Zr3Bi in I-4 was studied in r2SCAN, where its bulk modulus K equals 101 GPa. Within r2SCAN, LaUO4 in Fddd is found to have a mass density of 8.56 g cm⁻³, an E_compound − E_competing phases of 16 meV atom⁻¹ and a cohesive energy of the solid of 7.20 eV/atom. Within r2SCAN+rVV10, CuGe2As3 in Cc is found to have a net magnetization of 0.00 μ_B/atom. Within RPBE, the (301) surface of Fe4Ni5 in I4/mmm is found to have an adsorption energy of atomic oxygen at the GGA-RPBE level of -0.499 eV.